Calculated properties

r²SCAN+U gives CaPm3Mn4O12 [Pm] (remark: 4f levels left out) a net moment without 4f moments of 15.00 μB per formula unit, a magnetisation without 4f moments of 0.77 T and a spin polarisation at Fermi level percent without 4f moments of 100.
r²SCAN+U predicts that TbNiNpO6 [P-31c] has a net moment without 4f moments of 0.00 μB per formula unit.
r²SCAN+U predicts that Nd3FeO6 [Cmc21] has a net moment without 4f moments of 5 μB per formula unit and a magnetisation without 4f moments of 0.39 T.
r²SCAN predicts that Tb2Ti3Si4 [P41212] has a net moment without 4f moments of 1.43 μB per formula unit, a magnetisation without 4f moments of 0.10 T and a spin polarisation at Fermi level percent without 4f moments of -7.
r²SCAN gives Pr2US5 [Pnma] a net moment without 4f moments of 2 μB per formula unit and a magnetisation without 4f moments of 0.13 T.
r²SCAN predicts that NdMg2Ni9 [R-3m] has a net moment without 4f moments of 3.24 μB per formula unit, a magnetisation without 4f moments of 0.24 T and a spin polarisation at Fermi level percent without 4f moments of -51.
r²SCAN gives Tm2In [P63/mmc] a net moment without 4f moments of 0.61 μB per formula unit, a magnetisation without 4f moments of 0.089 T and a spin polarisation at Fermi level percent without 4f moments of 49.
r²SCAN predicts that Ho3Co2Zn4 [C2/m] has a net moment without 4f moments of 0.00 μB per formula unit.
r²SCAN predicts that Pr6Fe13Bi [I4/mcm] has a net moment without 4f moments of 0.00 μB per formula unit.
r²SCAN gives NdMgNi4H7 [F-43m] a net moment without 4f moments of 0.00 μB per formula unit.
r²SCAN predicts that Tb4Co2C3 [P2/m] has a net moment without 4f moments of 0.15 μB per formula unit, a magnetisation without 4f moments of 0.011 T and a spin polarisation at Fermi level percent without 4f moments of 6.
r²SCAN+rVV10 gives Tl2TmNpSe4 [P2/m] a net moment without 4f moments of 0.00 μB per formula unit.